First-principles data

HSE06 hybrid DFT gives a (0001)-oriented surface of corundum-type In2O3 (t_film = 9.7 Å) an E_vac − E_VBM of 7.57 eV. As measured, In2O3 (Ia-3) has an ionisation energy of 8.15 eV.